Calculated properties

HISS run on diamond (C), Pd_C center, total spin moment of 1 μB in the +1 charge state and 2 μB in the 0 charge state (remark: the spin is unsure; such values missed their lab check) finished: emission width at 0 K (electron capture at charge +1) = 0.20 eV, emission width at 0 K (hole capture at charge 0) = 0.24 eV
HSE06 run on zincblende BN, Ti_B center, total spin moment of 1 μB in the 0 charge state and 2 μB in the -1 charge state (remark: such values missed their lab check) finished: emission width at 0 K (hole capture at charge -1) = 0.57 eV